First-principles data

compound & space group & case & theory & remark & result \\
\hline
HgMgTe2 & #115 & - & DFT (r2SCAN) & - & lattice parameter a 4.632 Å; lattice constant c 6.454 Å \\
orthorhombic SiS2 & - & Li-on-Si substitution, substituted fraction x = 1/12 & DFT-PBEsol & - & net spin magnetic moment per cell 1 Bohr magnetons; maximum local spin moment 0.503 Bohr magnetons \\
CsRbLa2O4 & P-6m2 & neutral Cs vacancy, 32-atom cell & DD-r2SCANH & doubtful: the k-mesh, or the interpolation on it, may be too coarse & calculated maximum gap around the Fermi energy 4.749 eV \\
Al6CuRu & #10 & neutral Ru vacancy, 32-atom supercell, referenced to the pure elements & DFT-PBEsol & - & defect formation enthalpy ΔHf 1.86 eV \\
epsilon-MoO3 & - & Co-on-Mo substitution, substituted fraction x = 1/8 & PBEsol+DMFT & - & largest lasting magnetic moment of any d shell in the paramagnetic regime 0.795 Bohr magnetons; instantaneous d-shell moment (maximum over sites) 1.644 Bohr magnetons \\
Co3CeB2 & #191 & Al-on-Co substitution, substituted fraction x = 1/18 & DFT (r2SCAN) & - & DOS near EF (about ±0.4 eV) 0.653 states/eV per atom \\
Ga2Co5Mn & #139 & (100)-oriented surface, d_slab = 6.0 Å & DFT (r2SCAN) & - & DOS near EF (about ±0.2 eV) 0.679 states/eV per atom; spin polarization P close to the Fermi level -36.79 %; maximum local spin moment 3.721 Bohr magnetons \\
Sn2Fe & #140 & Nb-on-Fe substitution, 25% Nb doping & optB86b-vdW & not the ground state & DOS near EF (about ±0.4 eV) 0.688 states/eV per atom; spin polarization P close to the Fermi level -22.57 %; net spin magnetic moment per cell 3.925 Bohr magnetons; maximum local spin moment 1.954 Bohr magnetons \\